Calculated properties

Q: What does transition-state theory with Eckart tunneling on PBE0-D3(BJ)//ωB97X-D3(BJ) give for the gas-phase ligand exchange MoF6 + GeH4 → MoHF5 + GeH3F (remark: not checked against measurements)?
A: The log₁₀ of the rate coefficient in cm³ molecule⁻¹ s⁻¹ at 100 °C in the high-pressure limit is -29.0, the log₁₀ of the rate coefficient in cm³ molecule⁻¹ s⁻¹ at 200 °C in the high-pressure limit is -25.6, the log₁₀ of the rate coefficient in cm³ molecule⁻¹ s⁻¹ at 300 °C in the high-pressure limit is -23.3 and the log₁₀ of the rate coefficient in cm³ molecule⁻¹ s⁻¹ at 400 °C in the high-pressure limit is -21.7.

Task: estimate the transition-state theory with Eckart tunneling on PBE0-D3(BJ)//ωB97X-D3(BJ) result for the gas-phase elimination of Hacac (enol acetylacetone) from Ir(acac)(cod) + HCOOH, forming Ir(HCOO)(cod) (Hacac: acetylacetone (enol), acac: acetylacetonate, cod: 1,5-cyclooctadiene) (remark: the same calculation in ωB97M-V missed its lab check on rates).
Answer: log₁₀ of the rate coefficient in cm³ molecule⁻¹ s⁻¹ at 100 °C in the high-pressure limit -15.5, log₁₀ of the rate coefficient in cm³ molecule⁻¹ s⁻¹ at 200 °C in the high-pressure limit -14.7, log₁₀ of the rate coefficient in cm³ molecule⁻¹ s⁻¹ at 300 °C in the high-pressure limit -14.7 and log₁₀ of the rate coefficient in cm³ molecule⁻¹ s⁻¹ at 400 °C in the high-pressure limit -14.7

Q: What does transition-state theory with Eckart tunneling on PBE0-D3(BJ)//ωB97X-D3(BJ) give for the gas-phase abstraction Pt(CH3)2(cod) + NH2 → Pt(CH2)(CH3)(cod) + NH3 (cod: 1,5-cyclooctadiene) (remark: not checked against measurements)?
A: The log₁₀ of the rate coefficient in cm³ molecule⁻¹ s⁻¹ at 100 °C in the high-pressure limit is -13.8, the log₁₀ of the rate coefficient in cm³ molecule⁻¹ s⁻¹ at 200 °C in the high-pressure limit is -13.7, the log₁₀ of the rate coefficient in cm³ molecule⁻¹ s⁻¹ at 300 °C in the high-pressure limit is -13.6 and the log₁₀ of the rate coefficient in cm³ molecule⁻¹ s⁻¹ at 400 °C in the high-pressure limit is -13.5.

Task: estimate the transition-state theory with Eckart tunneling on CCSD(T)//ωB97X-D3(BJ) result for the vapor-phase conversion of Ti(CH3)Cl3 to Ti(CH3N(CH3)NH)(CH3)Cl2 by protonolysis with (CH3)2NNH2 (byproduct HCl) (remark: the same calculation in ωB97M-V missed its lab check on rates; its basis overbinds saddles with such heavy atoms, so the barrier is probably too low).
Answer: log₁₀ of the rate coefficient in cm³ molecule⁻¹ s⁻¹ at 100 °C in the high-pressure limit -19.1, log₁₀ of the rate coefficient in cm³ molecule⁻¹ s⁻¹ at 200 °C in the high-pressure limit -18.4, log₁₀ of the rate coefficient in cm³ molecule⁻¹ s⁻¹ at 300 °C in the high-pressure limit -17.9 and log₁₀ of the rate coefficient in cm³ molecule⁻¹ s⁻¹ at 400 °C in the high-pressure limit -17.6

Q: What does transition-state theory with Eckart tunneling on r2SCAN-D4//ωB97X-D3(BJ) give for the gas-phase ligand exchange NbH3Cp2 + Zn(C2H5)2 → NbH2(C2H5)Cp2 + ZnH(C2H5) (remark: not checked against measurements)?
A: The log₁₀ of the rate coefficient in cm³ molecule⁻¹ s⁻¹ at 100 °C in the high-pressure limit is -31.8, the log₁₀ of the rate coefficient in cm³ molecule⁻¹ s⁻¹ at 200 °C in the high-pressure limit is -28.3, the log₁₀ of the rate coefficient in cm³ molecule⁻¹ s⁻¹ at 300 °C in the high-pressure limit is -26.1 and the log₁₀ of the rate coefficient in cm³ molecule⁻¹ s⁻¹ at 400 °C in the high-pressure limit is -24.4.

Task: estimate the transition-state theory with Eckart tunneling on PW6B95-D3(BJ)//ωB97X-D3(BJ) result for the gas-phase reaction GeH4 + H2O2 → GeH3OOH + H2 (remark: the same calculation in ωB97M-V missed its lab check on rates).
Answer: log₁₀ of the rate coefficient in cm³ molecule⁻¹ s⁻¹ at 100 °C in the high-pressure limit -36.6, log₁₀ of the rate coefficient in cm³ molecule⁻¹ s⁻¹ at 200 °C in the high-pressure limit -31.6, log₁₀ of the rate coefficient in cm³ molecule⁻¹ s⁻¹ at 300 °C in the high-pressure limit -28.2 and log₁₀ of the rate coefficient in cm³ molecule⁻¹ s⁻¹ at 400 °C in the high-pressure limit -25.8

Q: What does transition-state theory with Eckart tunneling on ωB97M-V//ωB97X-D3(BJ) give for the gas-phase insertion GeCl4 + SiHCl → GeCl3SiHCl2 (remark: this method missed its lab check on rates; may be far slower at low pressure)?
A: The log₁₀ of the rate coefficient in cm³ molecule⁻¹ s⁻¹ at 100 °C in the high-pressure limit is -15.2, the log₁₀ of the rate coefficient in cm³ molecule⁻¹ s⁻¹ at 200 °C in the high-pressure limit is -15.0, the log₁₀ of the rate coefficient in cm³ molecule⁻¹ s⁻¹ at 300 °C in the high-pressure limit is -14.8 and the log₁₀ of the rate coefficient in cm³ molecule⁻¹ s⁻¹ at 400 °C in the high-pressure limit is -14.7.

Task: estimate the transition-state theory with Eckart tunneling on PBE0-D3(BJ)//ωB97X-D3(BJ) result for the gas-phase reaction MoF6 + CH3SH → Mo(CH3S)F5 + HF (remark: the same calculation in ωB97M-V missed its lab check on rates).
Answer: log₁₀ of the rate coefficient in cm³ molecule⁻¹ s⁻¹ at 100 °C in the high-pressure limit -22.1, log₁₀ of the rate coefficient in cm³ molecule⁻¹ s⁻¹ at 200 °C in the high-pressure limit -20.4, log₁₀ of the rate coefficient in cm³ molecule⁻¹ s⁻¹ at 300 °C in the high-pressure limit -19.3 and log₁₀ of the rate coefficient in cm³ molecule⁻¹ s⁻¹ at 400 °C in the high-pressure limit -18.5

Q: What does transition-state theory with Eckart tunneling on CCSD(T)//ωB97X-D3(BJ) give for the gas-phase reaction SiH3OCH3 + H2 → SiH4 + CH3OH (remark: the same calculation in ωB97M-V missed its lab check on rates)?
A: The log₁₀ of the rate coefficient in cm³ molecule⁻¹ s⁻¹ at 100 °C in the high-pressure limit is -42.6, the log₁₀ of the rate coefficient in cm³ molecule⁻¹ s⁻¹ at 200 °C in the high-pressure limit is -36.2, the log₁₀ of the rate coefficient in cm³ molecule⁻¹ s⁻¹ at 300 °C in the high-pressure limit is -31.9 and the log₁₀ of the rate coefficient in cm³ molecule⁻¹ s⁻¹ at 400 °C in the high-pressure limit is -28.9.

Q: What does transition-state theory with Eckart tunneling on PW6B95-D3(BJ)//ωB97X-D3(BJ) give for the ligand redistribution SiBr4(g) + GeH4(g) → SiHBr3(g) + GeH3Br(g) (remark: not checked against measurements)?
A: The log₁₀ of the rate coefficient in cm³ molecule⁻¹ s⁻¹ at 100 °C in the high-pressure limit is -38.2, the log₁₀ of the rate coefficient in cm³ molecule⁻¹ s⁻¹ at 200 °C in the high-pressure limit is -32.9, the log₁₀ of the rate coefficient in cm³ molecule⁻¹ s⁻¹ at 300 °C in the high-pressure limit is -29.4 and the log₁₀ of the rate coefficient in cm³ molecule⁻¹ s⁻¹ at 400 °C in the high-pressure limit is -26.9.

Q: What does transition-state theory with Eckart tunneling on r2SCAN-D4//ωB97X-D3(BJ) give for the gas-phase oxidative addition IrCp + NH3 → IrH(NH2)Cp (remark: the same calculation in ωB97M-V missed its lab check on rates; in ωB97M-V at 300 °C it's limited by collisions, so only an upper bound; needs a change of spin, so may be far slower; overstated, as the saddle lies below the reactants; may be far slower at low pressure; strong spin-orbit coupling is left out)?
A: The log10 of the triplet-channel high-pressure limiting rate coefficient in cm³ molecule⁻¹ s⁻¹ at 100 °C is -9.3, the log10 of the triplet-channel high-pressure limiting rate coefficient in cm³ molecule⁻¹ s⁻¹ at 200 °C is -9.2, the log10 of the triplet-channel high-pressure limiting rate coefficient in cm³ molecule⁻¹ s⁻¹ at 300 °C is -9.2 and the log10 of the triplet-channel high-pressure limiting rate coefficient in cm³ molecule⁻¹ s⁻¹ at 400 °C is -9.1.

Q: What does transition-state theory with Eckart tunneling on PW6B95-D3(BJ)//ωB97X-D3(BJ) give for the gas-phase abstraction Ru(cymene)(chd) + CH3 → Ru(cyclo[CH2CHCHCHCHCH])(cymene) + CH4 (chd: 1,3-cyclohexadiene, cymene: p-cymene) (remark: not checked against measurements)?
A: The log₁₀ of the rate coefficient in cm³ molecule⁻¹ s⁻¹ at 100 °C in the high-pressure limit is -16.2, the log₁₀ of the rate coefficient in cm³ molecule⁻¹ s⁻¹ at 200 °C in the high-pressure limit is -15.7, the log₁₀ of the rate coefficient in cm³ molecule⁻¹ s⁻¹ at 300 °C in the high-pressure limit is -15.3 and the log₁₀ of the rate coefficient in cm³ molecule⁻¹ s⁻¹ at 400 °C in the high-pressure limit is -15.0.

Q: What does transition-state theory with Eckart tunneling on r2SCAN-D4//ωB97X-D3(BJ) give for the gas-phase oxidative addition Ir(CH2CHCH2)(CO)2 + H2O → IrH(CH2CHCH2)(OH)(CO)2 (remark: the same calculation in ωB97M-V missed its lab check on rates; may be far slower at low pressure)?
A: The log₁₀ of the rate coefficient in cm³ molecule⁻¹ s⁻¹ at 100 °C in the high-pressure limit is -30.4, the log₁₀ of the rate coefficient in cm³ molecule⁻¹ s⁻¹ at 200 °C in the high-pressure limit is -26.9, the log₁₀ of the rate coefficient in cm³ molecule⁻¹ s⁻¹ at 300 °C in the high-pressure limit is -24.5 and the log₁₀ of the rate coefficient in cm³ molecule⁻¹ s⁻¹ at 400 °C in the high-pressure limit is -22.8.

Q: What does transition-state theory with Eckart tunneling on PBE0-D3(BJ)//ωB97X-D3(BJ) give for the gas-phase reaction RhClI2 + HI → RhI3 + HCl (remark: the same calculation in ωB97M-V missed its lab check on rates; a ground state's spin is unsure; overstated, as the saddle lies below the reactants)?
A: The log₁₀ of the rate coefficient in cm³ molecule⁻¹ s⁻¹ at 100 °C in the high-pressure limit is -9.7, the log₁₀ of the rate coefficient in cm³ molecule⁻¹ s⁻¹ at 200 °C in the high-pressure limit is -9.7, the log₁₀ of the rate coefficient in cm³ molecule⁻¹ s⁻¹ at 300 °C in the high-pressure limit is -10.0 and the log₁₀ of the rate coefficient in cm³ molecule⁻¹ s⁻¹ at 400 °C in the high-pressure limit is -10.4.

Q: What does transition-state theory with Eckart tunneling on ωB97M-V//ωB97X-D3(BJ) give for the gas-phase reaction Sn(CH3)F3 + HF → SnF4 + CH4 (remark: this method missed its lab check on rates)?
A: The log₁₀ of the rate coefficient in cm³ molecule⁻¹ s⁻¹ at 100 °C in the high-pressure limit is -30.1, the log₁₀ of the rate coefficient in cm³ molecule⁻¹ s⁻¹ at 200 °C in the high-pressure limit is -26.6, the log₁₀ of the rate coefficient in cm³ molecule⁻¹ s⁻¹ at 300 °C in the high-pressure limit is -24.3 and the log₁₀ of the rate coefficient in cm³ molecule⁻¹ s⁻¹ at 400 °C in the high-pressure limit is -22.6.

Task: estimate the transition-state theory with Eckart tunneling on r2SCAN-D4//ωB97X-D3(BJ) result for the gas-phase ligand exchange SiHCl3 + BBr3 → SiBrCl3 + BHBr2 (remark: not checked against measurements).
Answer: log₁₀ of the rate coefficient in cm³ molecule⁻¹ s⁻¹ at 100 °C in the high-pressure limit -29.3, log₁₀ of the rate coefficient in cm³ molecule⁻¹ s⁻¹ at 200 °C in the high-pressure limit -26.3, log₁₀ of the rate coefficient in cm³ molecule⁻¹ s⁻¹ at 300 °C in the high-pressure limit -24.3 and log₁₀ of the rate coefficient in cm³ molecule⁻¹ s⁻¹ at 400 °C in the high-pressure limit -22.9

Task: estimate the transition-state theory with Eckart tunneling on PBE0-D3(BJ)//ωB97X-D3(BJ) result for the ligand redistribution WH(O)2Cl(g) + AlH3(g) → WH2(O)2(g) + AlH2Cl(g) (remark: not checked against measurements; in ωB97M-V at 300 °C it's limited by collisions, so only an upper bound; overstated, as the saddle lies below the reactants; the pair may be trapped as a complex).
Answer: log₁₀ of the rate coefficient in cm³ molecule⁻¹ s⁻¹ at 100 °C in the high-pressure limit -9.4, log₁₀ of the rate coefficient in cm³ molecule⁻¹ s⁻¹ at 200 °C in the high-pressure limit -9.3, log₁₀ of the rate coefficient in cm³ molecule⁻¹ s⁻¹ at 300 °C in the high-pressure limit -9.3 and log₁₀ of the rate coefficient in cm³ molecule⁻¹ s⁻¹ at 400 °C in the high-pressure limit -9.3

Q: What does transition-state theory with Eckart tunneling on PBE0-D3(BJ)//ωB97X-D3(BJ) (ωB97X-V for some structures) give for the gas-phase reaction MoO2(acac)2 + cyclo[NHSiH2NHSiH2] → MoO2(cyclo[NSiH2NHSiH2])(acac) + Hacac (second reactant: a molecular model of a silazane ring of two Si; surface modeled: silicon nitride; Hacac: acetylacetone (enol), acac: acetylacetonate) (remark: not checked against measurements; a structure keeps a stray imaginary mode)?
A: The log₁₀ of the rate coefficient in cm³ molecule⁻¹ s⁻¹ at 100 °C in the high-pressure limit is -15.6, the log₁₀ of the rate coefficient in cm³ molecule⁻¹ s⁻¹ at 200 °C in the high-pressure limit is -15.7, the log₁₀ of the rate coefficient in cm³ molecule⁻¹ s⁻¹ at 300 °C in the high-pressure limit is -15.6 and the log₁₀ of the rate coefficient in cm³ molecule⁻¹ s⁻¹ at 400 °C in the high-pressure limit is -15.6.

Task: estimate the transition-state theory with Eckart tunneling on PW6B95-D3(BJ)//ωB97X-D3(BJ) result for the gas-phase oxidative addition MoHCp(CO)2 + SiH2Cl2 → MoH(SiH2Cl)CpCl(CO)2 (remark: the same calculation in ωB97M-V missed its lab check on rates; overstated, as the saddle lies below the reactants; may be far slower at low pressure).
Answer: log₁₀ of the rate coefficient in cm³ molecule⁻¹ s⁻¹ at 100 °C in the high-pressure limit -9.6, log₁₀ of the rate coefficient in cm³ molecule⁻¹ s⁻¹ at 200 °C in the high-pressure limit -10.2, log₁₀ of the rate coefficient in cm³ molecule⁻¹ s⁻¹ at 300 °C in the high-pressure limit -11.1 and log₁₀ of the rate coefficient in cm³ molecule⁻¹ s⁻¹ at 400 °C in the high-pressure limit -11.8

Task: estimate the transition-state theory with Eckart tunneling on PW6B95-D3(BJ)//ωB97X-D3(BJ) result for the ligand redistribution TaF5(g) + GeH4(g) → TaHF4(g) + GeH3F(g) (remark: not checked against measurements).
Answer: log₁₀ of the rate coefficient in cm³ molecule⁻¹ s⁻¹ at 100 °C in the high-pressure limit -26.0, log₁₀ of the rate coefficient in cm³ molecule⁻¹ s⁻¹ at 200 °C in the high-pressure limit -23.2, log₁₀ of the rate coefficient in cm³ molecule⁻¹ s⁻¹ at 300 °C in the high-pressure limit -21.3 and log₁₀ of the rate coefficient in cm³ molecule⁻¹ s⁻¹ at 400 °C in the high-pressure limit -20.0

Q: What does transition-state theory with Eckart tunneling on ωB97M-V//ωB97X-D3(BJ) give for the gas-phase ligand exchange RhCl(PF3)2 + SiH(CH3)3 → RhH(PF3)2 + SiCl(CH3)3 (remark: not checked against measurements; one step's saddle wasn't found in DFT; overstated, as the saddle lies below the reactants)?
A: The log₁₀ of the rate coefficient in cm³ molecule⁻¹ s⁻¹ at 100 °C in the high-pressure limit is -9.5, the log₁₀ of the rate coefficient in cm³ molecule⁻¹ s⁻¹ at 200 °C in the high-pressure limit is -9.6, the log₁₀ of the rate coefficient in cm³ molecule⁻¹ s⁻¹ at 300 °C in the high-pressure limit is -10.2 and the log₁₀ of the rate coefficient in cm³ molecule⁻¹ s⁻¹ at 400 °C in the high-pressure limit is -10.9.

Q: What does transition-state theory with Eckart tunneling on ωB97M-V//ωB97X-D3(BJ) give for the gas-phase abstraction Ni(tmeda)Cl2 + Cl → Ni(CH3N(CH3)CH2CHN(CH3)CH3)Cl2 + HCl (tmeda: tetramethylethylenediamine) (remark: not checked against measurements; spin-contaminated; part of the path wasn't followed, so the barrier may be higher; overstated, as the saddle lies below the reactants)?
A: The log₁₀ of the rate coefficient in cm³ molecule⁻¹ s⁻¹ at 100 °C in the high-pressure limit is -9.4, the log₁₀ of the rate coefficient in cm³ molecule⁻¹ s⁻¹ at 200 °C in the high-pressure limit is -9.5, the log₁₀ of the rate coefficient in cm³ molecule⁻¹ s⁻¹ at 300 °C in the high-pressure limit is -9.8 and the log₁₀ of the rate coefficient in cm³ molecule⁻¹ s⁻¹ at 400 °C in the high-pressure limit is -10.0.

Q: What does transition-state theory with Eckart tunneling on ωB97M-V//ωB97X-D3(BJ) give for Rh(Me-amd)(CO)2 + CH3 → Rh(CH3NC(CH3)NCH2)(CO)2 + CH4 in the gas phase (Me-amd: N,N'-dimethylacetamidinate) (remark: not checked against measurements)?
A: The log₁₀ of the rate coefficient in cm³ molecule⁻¹ s⁻¹ at 100 °C in the high-pressure limit is -17.3, the log₁₀ of the rate coefficient in cm³ molecule⁻¹ s⁻¹ at 200 °C in the high-pressure limit is -16.6, the log₁₀ of the rate coefficient in cm³ molecule⁻¹ s⁻¹ at 300 °C in the high-pressure limit is -16.0 and the log₁₀ of the rate coefficient in cm³ molecule⁻¹ s⁻¹ at 400 °C in the high-pressure limit is -15.5.

Q: What does transition-state theory with Eckart tunneling on ωB97M-V//ωB97X-D3(BJ) give for the gas-phase abstraction Ir(cod)Cp + H → Ir(cyclo[CH2CH2CHCHCH2CHCHCH])Cp + H2 (cod: 1,5-cyclooctadiene) (remark: not checked against measurements)?
A: The log₁₀ of the rate coefficient in cm³ molecule⁻¹ s⁻¹ at 100 °C in the high-pressure limit is -13.1, the log₁₀ of the rate coefficient in cm³ molecule⁻¹ s⁻¹ at 200 °C in the high-pressure limit is -12.6, the log₁₀ of the rate coefficient in cm³ molecule⁻¹ s⁻¹ at 300 °C in the high-pressure limit is -12.3 and the log₁₀ of the rate coefficient in cm³ molecule⁻¹ s⁻¹ at 400 °C in the high-pressure limit is -12.0.

Task: estimate the transition-state theory with Eckart tunneling on PW6B95-D3(BJ)//ωB97X-D3(BJ) result for the gas-phase abstraction Co(Me-amd)2 + OH → Co(CH3NC(CH2)NCH3)(Me-amd) + H2O (Me-amd: N,N'-dimethylacetamidinate) (remark: not checked against measurements; overstated, as the saddle lies below the reactants).
Answer: log₁₀ of the rate coefficient in cm³ molecule⁻¹ s⁻¹ at 100 °C in the high-pressure limit -9.3, log₁₀ of the rate coefficient in cm³ molecule⁻¹ s⁻¹ at 200 °C in the high-pressure limit -9.4, log₁₀ of the rate coefficient in cm³ molecule⁻¹ s⁻¹ at 300 °C in the high-pressure limit -9.8 and log₁₀ of the rate coefficient in cm³ molecule⁻¹ s⁻¹ at 400 °C in the high-pressure limit -10.2

Task: estimate the transition-state theory with Eckart tunneling on r2SCAN-D4//ωB97X-D3(BJ) result for Cu(acac) + CH3CH2I → Cu(C2H5)(acac)I (oxidative addition, gas phase) (acac: acetylacetonate) (remark: the same calculation in ωB97M-V missed its lab check on rates; overstated, as the saddle lies below the reactants; may be far slower at low pressure; backside and radical paths weren't searched).
Answer: log₁₀ of the rate coefficient in cm³ molecule⁻¹ s⁻¹ at 100 °C in the high-pressure limit -9.6, log₁₀ of the rate coefficient in cm³ molecule⁻¹ s⁻¹ at 200 °C in the high-pressure limit -9.6, log₁₀ of the rate coefficient in cm³ molecule⁻¹ s⁻¹ at 300 °C in the high-pressure limit -9.5 and log₁₀ of the rate coefficient in cm³ molecule⁻¹ s⁻¹ at 400 °C in the high-pressure limit -9.5